Calculated properties

r2SCAN+rVV10//PBE0-D3(BJ) run on gas-phase reaction CH3CH2I → C2H4 + HI (remark: the same calculation in ωB97M-V missed its lab check on main-group barriers) finished: activation enthalpy at 298 K (one step) = 198.7 kJ/mol
PBE0-D3(BJ)//ωB97X-D3(BJ) run on reaction of Co(CH2CHCH2)(CO)3 with HCl to form CoCl(CO)3 and CH3CHCH2 in the gas phase (remark: the same calculation in ωB97M-V missed its lab check on activation energies) finished: activation enthalpy at 298 K (from separated reactants, triplet path) = 65.9 kJ/mol
ωB97M-V//PBE0-D3(BJ) run on the gas-phase reaction Ga(OEt)3 → GaH(OEt)2 + MeCHO (remark: not checked against measurements) finished: activation enthalpy at 298 K (one step) = 148.9 kJ/mol, Gibbs energy of activation at 298 K and 1 bar (one step) = 148 kJ/mol, Gibbs energy of activation at 500 K and 1 bar (one step) = 147 kJ/mol, Gibbs energy of activation at 700 K and 1 bar (one step) = 145 kJ/mol
r2SCAN-D4//PBE0-D3(BJ) run on gas-phase reaction HfCp2(NMe2)2 → HfCp2H(NMe2) + MeN=CH2 (remark: not checked against measurements) finished: activation enthalpy at 298 K (one step) = 210.7 kJ/mol
ωB97M-V//ωB97X-D3(BJ) run on gas-phase reaction Si(CH3)3(OCH3) + Si(NH2)4 → Si(CH3)3(NH2) + Si(NH2)3(OCH3), second reactant: a molecular model of an amino group; surface modeled: silicon nitride (remark: not checked against measurements; part of the path wasn't followed, so the barrier may be higher) finished: activation enthalpy at 298 K (from separated reactants, singlet path) = 78.2 kJ/mol
ωB97M(2)//PBE0-D3(BJ) run on gas-phase reaction TiI4 + NH3 → TiI3(NH2) + HI (remark: not checked against measurements; the barrier from the reactants' complex may be much higher) finished: activation enthalpy at 298 K (one step, from separated reactants) = 84.5 kJ/mol
CCSD(T)//PBE0-D3(BJ) run on gas-phase reaction SbH2(NH2) → SbH + NH3 (remark: not checked against measurements; the products need a change of spin) finished: activation enthalpy at 298 K (one step) = 186.8 kJ/mol
ωB97M-V//PBE0-D3(BJ) run on the gas-phase reaction Sb(NMe2)3 + HF → SbF(NMe2)2 + HNMe2 (remark: not checked against measurements; the reactants first form a complex; the barrier from the reactants' complex may be much higher) finished: activation enthalpy at 298 K (one step, from separated reactants) = -41.7 kJ/mol, Gibbs energy of activation at 298 K and 1 bar (one step, from separated reactants) = 2 kJ/mol, Gibbs energy of activation at 500 K and 1 bar (one step, from separated reactants) = 32 kJ/mol, Gibbs energy of activation at 700 K and 1 bar (one step, from separated reactants) = 62 kJ/mol